First-principles data

Task: estimate the DFT-r2SCAN result for CdZr2Ti2N3 (space group P63/mmc) (no spin).
Answer: E_f -1.50 eV/atom

Task: estimate the r2SCAN+rVV10 result for ZnFeB4C16N16 (space group P-3m1, trigonal).
Answer: E_f 0.21 eV/atom

Task: estimate the DFT-r2SCAN result for Pd7Au4Cd (space group P-1, triclinic).
Answer: E_f -0.18 eV/atom

Q: What does rev-vdW-DF2 give for BaCu (space group P63/mmc, hexagonal)?
A: The E_f is -0.10 eV/atom.

Task: estimate the r2SCAN+rVV10 result for Nd2(C4H4O4)2(C2O4)·2H2O (space group P-1, triclinic).
Answer: E_f -1.26 eV/atom

Task: estimate the r2SCAN+rVV10 result for Bi24ZrSb7Se48 (space group P1, triclinic).
Answer: E_f -0.41 eV/atom

Q: What does DFT-r2SCAN give for Nb4Sn3 (space group I4/mmm)?
A: The E_f is -0.15 eV/atom.

Task: estimate the DFT-r2SCAN result for Ce2Nd2O7 (space group Cmcm).
Answer: E_f -3.61 eV/atom

Task: estimate the DFT-r2SCAN result for spinel CuInSnS4 (space group Imma, orthorhombic).
Answer: E_f -0.59 eV/atom

Task: estimate the r2SCAN+rVV10 result for Hg8Cd3WTe8S4 (space group Cm).
Answer: E_f -0.16 eV/atom

Q: What does r2SCAN+rVV10 give for Ag2TeSe (space group Cm)?
A: The E_f is 0.01 eV/atom.

Task: estimate the r2SCAN+rVV10 result for Cs3(SH)S (space group P21/c, monoclinic).
Answer: E_f -1.08 eV/atom

Q: What does DFT-r2SCAN give for Cu11Ag9 (space group Cm)?
A: The E_f is 0.10 eV/atom.

Q: What does DFT-r2SCAN give for MgGeTeO6 (space group P312, trigonal)?
A: The E_f is -1.79 eV/atom.

Q: What does r2SCAN+rVV10 give for Mg4CdTe5 (space group P3m1, trigonal)?
A: The E_f is -0.93 eV/atom.

Q: What does DFT-r2SCAN give for RbGdO2 (space group R-3m, rhombohedral)?
A: The E_f is -2.87 eV/atom.

Task: estimate the r2SCANh result for Sn15SiO32 (space group Fmmm, orthorhombic).
Answer: E_f -1.90 eV/atom

Task: estimate the DFT-r2SCAN result for K4CdV5O15Cl (space group P4, tetragonal).
Answer: E_f -2.46 eV/atom

Q: What does DFT-r2SCAN give for Pd2AgBi (space group Fm-3m, cubic)?
A: The E_f is -0.19 eV/atom.

Q: What does HSE06+D3 give for Bi4As2Se3 (space group P-3m1)?
A: The E_f is -0.22 eV/atom.

Q: What does DFT-r2SCAN give for chromium silicon tritelluride (space group R-3, rhombohedral)?
A: The E_f is -0.34 eV/atom.

Task: estimate the DFT-r2SCAN result for 27R-SiC (space group R3m).
Answer: E_f -0.30 eV/atom
In experiments on SiC (3C, F-43m), the formation enthalpy is -62.7 kJ/mol (298 K).

Q: What does DFT-HSE06 give for Y2Te4O11 (space group C2/c, monoclinic)?
A: The E_f is -1.85 eV/atom.

Q: What does DFT (LDA) give for LaPdIn2 (space group Cmcm, orthorhombic)?
A: The E_f is -0.72 eV/atom.

Q: What does DFT-r2SCAN give for Ba2SrPd (space group Pnma, orthorhombic)?
A: The E_f is -0.32 eV/atom.

Task: estimate the DFT-r2SCAN result for K4Ta3O10 (space group I4/mmm, tetragonal).
Answer: E_f -2.70 eV/atom

Q: What does DFT-r2SCAN give for Sr4PI5 (space group C2/m, monoclinic)?
A: The E_f is -1.85 eV/atom.

Q: What does DFT-r2SCAN give for YHfZr2N4 (space group R3m, rhombohedral)?
A: The E_f is -1.95 eV/atom.

Q: What does DFT-r2SCAN give for Ca3AuSn3 (space group Imm2, orthorhombic)?
A: The E_f is -0.69 eV/atom.

Task: estimate the DFT-r2SCAN result for barium selenite (space group P21/m, monoclinic).
Answer: E_f -2.07 eV/atom
Experiment gives it a formation enthalpy of -1040.6 kJ/mol (single crystal, 298 K).

Task: estimate the r2SCAN+rVV10 result for cubic perovskite AgZnF3.
Answer: E_f -2.01 eV/atom

Q: What does DFT-r2SCAN give for Nd3Ru2B2N3 (space group I4/mmm, tetragonal)?
A: The E_f is -1.15 eV/atom.